r2SCAN run on GaHf27N54Zr26 [P-1] finished: volume per atom = 11.8 Å³/atom
HSE06 run on CdCuGaTe3 [Cm] finished: calculated band gap = 0.87 eV
r2SCAN run on BaO7SrTa2 [Immm] finished: shear modulus = 76 GPa, tensile modulus = 191 GPa
r2SCAN+rVV10 run on BaPo [Fm-3m] finished: shear modulus = 17 GPa, tensile modulus = 43 GPa
r2SCAN run on B4W [P6_3/mmc] finished: calculated density = 9.13 g/cc, decomposition energy ΔEd (compound minus competing phases) = 9 meV per atom, cohesive energy per atom = 6.77 eV atom⁻¹, electronic DOS g(EF) = 0.09 per eV per atom
r2SCAN+rVV10 run on BO3Y(10-2) surface [P2_1/c] finished: surface formation energy = 1.09 J/m^2
r2SCAN run on LaCoRuGe2 [I-4m2] finished: ΔEf = -0.61 eV atom⁻¹
r2SCAN run on BaNb8O14 [Pbam], neutral O vacancy, O-rich finished: formation energy = 5.08 eV